Crystal  Space group  System  Theory  Remark  Result
Fe(001) surface  Fm-3m, No. 225  7.3 Å slab  GGA-PBEsol  -  D(E) averaged from about 0.2 eV below to about 0.2 eV above EF 1.411 states/eV per atom; spin polarisation of the electronic states near the Fermi level 2.56 %; largest local magnetic moment (spin contribution) 2.382 μ_B
ordered In0.4Ga0.4Al0.2P  R3m, No. 160  -  SevenNet-l3i5 (machine-learned potential)  -  incompressibility 61 GPa
NaLiSe(110) surface  F-43m, No. 216  13.8 Å slab  GGA-PBE  doubtful: the cells may differ in a second way, such as a distortion that only some of them made, so their differences needn't come from the stated change  VBM depth below vacuum 4.43 eV
ordered In0.75Ga0.25Te(100) surface  I-42m, No. 121  12.4 Å slab  GGA-PBEsol  -  VBM depth below vacuum 4.71 eV
In6As5Sb(010) surface  Cm, No. 8  6.5 Å slab  GGA-PBEsol  -  calculated energy gap 0.17 eV
AuAg3(11-20) surface  R-3m, No. 166  8.6 Å slab  GGA-PBEsol  -  specific surface energy 1.18 J/m2
FePd2Ni4(100) surface  C2/m, No. 12  12.7 Å slab  GGA-PBEsol  -  net magnetic moment μ 0.90 μB/atom
CuNi(110) surface  P4/mmm, No. 123  5.3 Å slab  GGA-PBEsol  -  net magnetic moment μ 0.32 μB/atom
ordered SnSe1.25S0.75  Cm, No. 8  neutral missing Se atom (site 1 of 3), vs. pure elements, 24 atoms/cell  r²SCAN  -  defect formation energy 1.35 eV
diamond-cubic Ge  Fd-3m  (110) surface, 8.0 Å film, hydrogen-capped  rSCAN  -  CBM depth below vacuum 3.44 eV
delafossite CuInO2  R-3m  -  HSE06+D3(BJ)  -  calculated largest Eg near the Fermi energy 1.732 eV; calculated HOMO-LUMO energy gap ΔEHL 1.732 eV
Li3Ga2(0001) surface  R-3m, No. 166  18.4 Å slab  GGA-PBE  -  calculated energy gap 0.00 eV
YB2C2  P4/mbm  (101) surface, 7.3 Å film  GGA-PBEsol  -  WF 3.48 eV
SnSi2N4  Pm, No. 6  -  HSE  -  calculated energy gap 3.54 eV
WMoTe4  Pmmn  -  GGA-PBE  doubtful  harmonic average of the effective mass of holes over crystal directions 0.603 m₀
6H-ZnS(10-10) surface  -  4.4 Å slab  PET-OMat-S (machine-learned potential)  -  specific surface energy 0.73 J/m2